When intermetallic Ba<sub>3</sub>Sc<sub>2</sub>Bi<sub>4</sub> [C2/m] is calculated with r²SCAN+rVV10, the R at λ = 450 nm is 33 %, the R at λ = 550 nm is 38 %, the R at λ = 633 nm is 36 % and the R at λ = 650 nm is 36 %.
We ran DFT (r2SCAN) on lithium neptunium hafnium oxide (Li<sub>2</sub>NpHfO<sub>6</sub>) [P2<sub>1</sub>/c] and found that its b-axis electron effective mass is 4.7 m_e, its electron mass 12° off the ab-plane normal is 5.0 m_e and its electron effective mass along a direction 12° from [100] is 5.5 m_e.